Simulation summary

## sixfold-coordinated site on the α-AlF₃ (011̄2) surface, ligand transfer F* + Hhfac → hfac* + HF, which hands hfac to a top Al atom (originally bonded to 6 F), surface area of 1.92 nm² per cell
RPBE//r2SCAN+rVV10 results
remark: not checked against measurements
energy of the most strongly bound state found relative to the separated reactants: -0.76 eV
reaction energy from the most strongly bound state found to the separated products: 0.92 eV

## fluorinated α-phase Al₂O₃(0001) with 10.2 F per square nanometre, ligand transfer F* + Zn(C2H5)2 → C2H5* + ZnF(C2H5), which hands C2H5 to a top Al atom (originally bonded to 2 O and 2 F), surface area of 1.37 nm² per cell
r2SCAN+rVV10 results
remark: not checked against measurements; the starting site has a lower form
energy of the most strongly bound state found relative to the separated reactants: -1.55 eV
reaction energy from the most strongly bound state found to the separated products: 1.99 eV